Calculated properties

According to rev-vdW-DF2, monoclinic Sn2PtSe4S2 (C2/m, #12) has a ΔE_mix vs. C2/m Sn2PtS6 and C2/m Sn2PtSe6 of 25.25 meV/atom.